Simulation summary

## Si2Se (Pmmn)
PBEsol with spin-orbit coupling results
E_inv (PBEsol, negative for inverted bands): -0.58 eV

## B1 hafnium carbide
PBEsol with spin-orbit coupling results
E_inv (PBEsol, negative for inverted bands): -2.05 eV